Computed values

1. GeSb2Se4 [#160], neutral selenium monovacancy (V(Se)) (next to 6 Sb), calculated in a cell of 28 atoms: LDA calculated highest occupied to lowest unoccupied eigenvalue gap 0.036 eV
2. HfSSe, iodine replacing sulfur (I(S)) in a sheet, dopant: I, 14.3%: HSE06 calculated highest occupied to lowest unoccupied eigenvalue gap 0.000 eV
3. zinc-blende InSb [F-43m]: PBEsol+D3 calculated highest occupied to lowest unoccupied eigenvalue gap 0.000 eV
4. ordered Ge0.7Si0.3 [#160], neutral silicon monovacancy (V(Si)) (site 2 of 3), calculated in a cell of 30 atoms: GFN1-xTB (tight binding) calculated highest occupied to lowest unoccupied eigenvalue gap 0.000 eV
5. Ge3SSeTe [#156], neutral germanium-on-sulfur antisite (Ge(S)), calculated in a cell of 24 atoms: PBEsol calculated highest occupied to lowest unoccupied eigenvalue gap 0.000 eV
6. ordered In0.5Ga0.5P [#8], hafnium replacing indium (Hf(In)) (site 1 of 2), dopant: Hf, 16.7%: PBE calculated highest occupied to lowest unoccupied eigenvalue gap 0.000 eV
7. Li2GaAlGe2 [R3m], neutral Ga interstitial, 24-atom cell: optB88-vdW calculated highest occupied to lowest unoccupied eigenvalue gap 0.000 eV
8. B20 cobalt monosilicide, iron replacing cobalt (Fe(Co)), substituted fraction x = 1/16: PBE (remark: doubtful: the moment doesn't fit the electron count, so bands are partly filled on this k-mesh) calculated highest occupied to lowest unoccupied eigenvalue gap 0.000 eV
9. ordered Sn0.5Ge0.5S [#31], bismuth replacing tin (Bi(Sn)), dopant: Bi, 25%: LDA calculated highest occupied to lowest unoccupied eigenvalue gap 0.000 eV
10. ordered Sn0.5Si0.5O2 [#141], neutral tin monovacancy (V(Sn)), calculated in a cell of 36 atoms: HSEsol calculated highest occupied to lowest unoccupied eigenvalue gap 0.000 eV
11. Mo4S5Te3 [P3m1]: r2SCAN calculated highest occupied to lowest unoccupied eigenvalue gap 0.020 eV
12. AlIn3N4 [P-43m], Fe substituting for Al, 1 in 4: PBEsol calculated highest occupied to lowest unoccupied eigenvalue gap 0.000 eV